compound; system; functional; remark; ¹⁷O quadrupolar coupling constant C_Q [MHz]
a-InGaZnO4 at a low density of 5.24 g/cm³; O atom (bonded to 3 In and 1 Ga at 1.84 to 2.34 Å), defect-free, melt-quenched sample 8; LAK on r2SCAN geometries; "such values missed their lab check; a learned potential made the glass"; -2.03